Calculated properties

Crystal & System & Functional & Remark & Net s spin on the atom (in its PAW sphere) [electrons] & Net p spin on the atom (in its PAW sphere) [electrons] & Net d spin on the atom (in its PAW sphere) [electrons] \\
\hline
InGaZnO$_{4}$ in a low-density amorphous state at 5.24 g/cm³ & In atom (neighbours O at 1.98, 2.06 and 2.09 Å; H at 1.90 Å; nearest metal Zn at 3.31 Å; 1.9 Å from the defect) at an O vacancy holding one H (charge 0; as H on metal; the missing O was bonded to 2 In, 1 Ga and 1 Zn; nearest metals Zn at 1.7 Å, Ga at 1.9 Å, In at 2.3 Å, In at 2.6 Å and In at 3.9 Å) & LAK on r2SCAN geometries & a learned potential made the glass; this form is never the stable one in HSE06 & 0.014 & 0.030 & 0.006 \\
a-InGaZnO (In:Ga:Zn = 1:1:2) & Ga atom (neighbours O at 1.77, 1.82 and 1.92 Å; nearest metal In at 2.65 Å; 3.15 Å from the defect) with the most spin in its sphere at an O vacancy holding one H (charge 0; as H on metal; the missing O was bonded to 1 In and 2 Zn; nearest metals Zn at 1.7 Å, Zn at 2.0 Å, In at 2.3 Å, Zn at 3.0 Å and Zn at 3.1 Å) & HSE06 on r2SCAN geometries & a learned potential made the glass; this form is never the stable one in HSE06 & 0.067 & 0.104 & 0.016 \\